DFT results

Compound, Symmetry, Case, Theory, Result
Li3NaSiO4, P42, -, "r2SCAN, of the electrons alone, at long wavelengths", refractive index 1.576; birefringence 0.005
Ni3Pd3Si2P, P-62m, -, "phonons alone in PBEsol, at 300 K", mean free path of electrons at 300 K 17.8 nm
spinel tin nitride, -, -, perturbation theory (r2SCAN), "electronic permittivity, as AMSET was given it 7.3"
Nd2Hf2O7, Fd-3m, temperature: 300, r²SCAN, lattice thermal conductivity in its best direction at 300 K by the Boltzmann equation in r2SCAN 1.70 W/(m K); mean lattice thermal conductivity with one isotope of each element at 300 K by the Boltzmann equation in r2SCAN 1.71 W/(m K); share of the heat-carrying phonons' scattering that is by four-phonon collisions at 300 K by the Boltzmann equation in r2SCAN 18 %; free path beyond which half of the heat is carried at 300 K by the Boltzmann equation in r2SCAN 10.6 nm
Ag5Ge, R32, -, anisotropic Eliashberg theory in r2SCAN, superconducting temperature by anisotropic Eliashberg theory in r2SCAN 1.3 K
CsCl-type CuZr, -, -, r²SCAN, largest atomic moment 0.41 μB; magnetisation 0.26 T; size of the spin polarisation at Fermi level 6 %; lead of parallel spins over the best other order 13 meV per magnetic atom
Al5Cu12Ca2, R-3m, -, r²SCAN, share of sunlight that a flat surface absorbs 26 %; plasmonic quality −ε1/ε2 at 800 nm 1.28; reflectance at 800 nm 82 %; transmittance of daylight through a film 10 nm thick 33 %; contrast of the reflectance between polarisations at 800 nm 1 points; ratio of the second-greatest to the greatest of the three principal plasma energies 0.94
CrMnLa2O6, C2/m, -, r²SCAN, density-of-states mass of the electrons 1.92 mₑ; electron mass in the lightest direction 0.56 mₑ; electrons' distance to the next band at their edge 0.91 eV; density-of-states mass of the holes 2.47 mₑ; hole mass in the lightest direction 0.66 mₑ; hole mass in the heaviest direction 4.18 mₑ
IrTa4Si3, I4/mcm, -, "a learned potential, which relaxed it where DFT didn't", "volume, as a learned potential alone relaxes it 15.17 Å³ per atom; formation energy, as a learned potential alone relaxes it -0.568 eV per atom; energy above rivals, as a learned potential alone relaxes it 150 meV per atom"
PdBaP, P213, -, anisotropic Eliashberg theory in PBEsol, superconducting temperature by anisotropic Eliashberg theory 0.0 K
KNbO2, P-6m2, -, r2SCAN with independent particles and HSE06's gap, spread of the onset of absorption between polarisations 0.92 eV
SnAgSr, P63/mmc, -, r²SCAN, formation energy -0.51 eV/atom
BaRbAs, P-62m, -, HSE, calculated least direct gap 0.98 eV
AuAgBa2P2, P-6m2, -, r2SCAN+rVV10, net magnetic moment 0.00 μB/atom
orthorhombic calcium zirconate, -, -, r²SCAN, "electronic permittivity 4.27; lowest optical vibration at Γ 91 cm⁻¹; highest vibration at Γ, with the longitudinal shift 770 cm⁻¹; mean frequency of the polar vibrations 137 cm⁻¹"
CdLiO, P-3m1, -, HSE, volume 12.8 Å³/atom